Calculated properties

r2SCAN+D3(BJ) gives Ga2O6SiZn (space group P-6m2) (at 2 GPa) a ΔV/V of -1.742 %.

PET-OMat-S (machine-learned potential) gives Co7Pd2 (space group P-31m) a heat of formation of 0.07 eV atom⁻¹.

r²SCAN gives Pd3Pt3Rh2 (space group C222) a N(E) within ~0.2 eV of E_F of 1.837 states/eV per atom.

r²SCAN predicts that As4HfPt4Zr2 (space group I-42m) has an average electron effective mass of 0.14 m0.

PET-OMat-S+D3(BJ) (machine-learned potential) predicts that C2H6Br5SeTa (space group Cmc2_1) has a G_H of 6.41 GPa, a VRH-averaged elastic modulus E of 15.78 GPa and a Poisson's ratio (Hill) of 0.231.

r2SCAN+rVV10 gives Mo3S6Se2W (space group Imm2) (at 2 GPa) an average electron effective mass of 0.63 m0.

rev-vdW-DF2 gives As2Br2MoW (space group P3m1) ((0001) biaxial strain, ε = +2%) an average electron effective mass of 0.53 m0.

GGA-PBEsol predicts that Ba2HfMoO6 (space group Fm-3m) has a bulk modulus B_0 of 184 GPa.

SCAN gives a sheet of Hg6S3Se2Te (+1.6% equibiaxial in-plane strain) an average electron effective mass of 0.22 m0.

r2SCAN+rVV10 predicts that CePtSi (space group I4_1md) has a N(E) within ~0.2 eV of E_F of 1.549 states/eV per atom.

r²SCAN gives MgO6SiY2 (space group R-3) a unit cell dimension a of 5.304 Å, a unit-cell edge length c of 12.61 Å, a density of 5.287 g/cm³ and an avg. NN distance r_NN of 1.902 Å.

r²SCAN predicts that CuGe3Sr (space group I4mm) has a calculated electronic band gap of 0.00 eV.

PET-OMAD-S (machine-learned potential) gives BiTi (space group P2_13) a G_H of 33.39 GPa, a VRH-averaged elastic modulus E of 89.17 GPa, an elastic stiffness c11 of 163.3 GPa, an elastic stiffness c12 of 53.63 GPa, an elastic stiffness c44 of 23.68 GPa and a Poisson's ratio (Hill) of 0.335.

MACE-MPA-0 (machine-learned potential) predicts that Ga2Al2NAs3 (space group P3m1) has a heat of formation of -0.40 eV atom⁻¹.

MS2 gives HfSe6SnTa (space group P3m1) a N(E) within ~0.2 eV of E_F of 0.285 states/eV per atom.

SevenNet-l3i5 (machine-learned potential) predicts that Hf3Ni4Si4 (space group Immm) has a mean atomic volume of 14.1 Å³/atom.